Calculated properties

Within rev-vdW-DF2, the band of the symmetric Si-C stretch of CH3 bonded to Si (mixed with the symmetric Si-O stretch of O bonded to two Si; one mode per cell) at the reacting site before the step O-SiMe3* + Al2Me6 → O-Al2Me5* + SiMe4 (earlier: SiMe3(NMe2) binds at O-H and loses NMe2 as HNMe2) on α-cristobalite SiO2(101) surface with 4.9 single silanol groups per nm² (1.6 nm² surface cell) (remark: such values missed their lab check in r2SCAN+rVV10; less sure, as it couples to atoms that were held) is found to have a harmonic wavenumber of 579 cm-1.
Within DFT (PBEsol), a rhenium–carbon defect pair (Re_Mo–C_S) in 2H-MoS2 [P6_3/mmc, no. 194] (2H polytype, at the measured lattice, charge 0, Cs symmetry, local vibrational mode: the 3rd highest of 3) is found to have a harmonic wavenumber of 581 cm-1.